Ge(100)-(2×1), with one OH and one H on each dimer, and every OH on the same side of the row, band of the Hf-O stretch of O bonded to Ge and Hf (mixed with the Ge-O stretch of O bonded to Ge and Hf; one mode per cell) at the reacting site after the step O-H* + HfCl4 → O-HfCl3* + HCl, 1.3 nm² cell by GGA-PBEsol (remark: not checked against measurements; the product may have lower forms) -> IR intensity per cell with the field normal to the surface 120 km/mol